Computed values

An O atom (bonded to 3 In and 1 Ga at 2.11 to 2.23 Å) in amorphous InGaZnO4 of low density (5.53 g/cm³) (defect-free, quenched sample 8) was studied in r2SCAN (remark: such values missed their lab check; a learned potential made the glass), where its quadrupole coupling C_Q of ¹⁷O equals -2.26 MHz and its field-gradient asymmetry η equals 0.71.